[DFT-PBEsol] Ba2Mg6Si2Ge (Imm2): density of states within about 0.4 eV of the Fermi energy = 0.401 states/eV per atom, total energy with respect to the Amm2-ordered phase = 0.058 meV/atom
[HLE17] Ta2Si5C7 (R3m, No. 160): density of states within about 0.4 eV of the Fermi energy = 0.251 states/eV per atom
[DFT-r2SCAN] Rb2CoF4 (I4/mmm), spins alternating (001) planes (remark: doubtful: the run may have ended in a false, metastable or unconverged electronic or spin state): density of states within about 0.4 eV of the Fermi energy = 0.401 states/eV per atom
[DFT-r2SCAN] CuGa4MnSe8 (R3m): density of states within about 0.4 eV of the Fermi energy = 0.167 states/eV per atom, spin polarisation near the Fermi level = 78.52 %, highest spin moment of any atom = 4.050 μB
[DFT-r2SCAN] Cs2CrClBr5 (I4mm, No. 107), spins alternating (110) planes: density of states within about 0.4 eV of the Fermi energy = 1.306 states/eV per atom, highest spin moment of any atom = 2.845 μB, energy difference ΔE relative to the ferromagnetically initialised solution = 40.70 meV per Cr atom
[DFT-r2SCAN] Mo2InGaO8 (Imm2), +1.5% shear strain between [001] and [010]: density of states within about 0.4 eV of the Fermi energy = 0.237 states/eV per atom, spin polarisation near the Fermi level = 79.93 %, highest spin moment of any atom = 1.233 μB, energy difference ΔE with respect to the unstrained lattice = 0.862 meV/atom, τ_shear = 1.613 GPa
[rev-vdW-DF2] TaRe3Se6Te2 (P-6m2, No. 187): density of states within about 0.4 eV of the Fermi energy = 0.827 states/eV per atom, spin polarisation near the Fermi level = 1.24 %, highest spin moment of any atom = 0.082 μB
[DFT-PBEsol] ZrPt2Mg (P4_2/mmc, No. 131): density of states within about 0.4 eV of the Fermi energy = 0.633 states/eV per atom